Calculations on the first intermediate in the aqueous cleavage of the B-N bond of B(NH2)2-NHB(NH2)2 (a cluster model of boron nitride) by HF (3 further explicit waters, etchant at 1 mol/L, associative path; at this point: adduct) with ωB97M-V/SMD//B3LYP-D4 yield a Wiberg bond order between the central B and the leaving N of 0.86, a q_IAO(central B) of 0.84 e, a charge of the departing N atom in the intrinsic atomic orbital basis of -0.87 e and a B-F WBO (newly formed bond) of 0.68.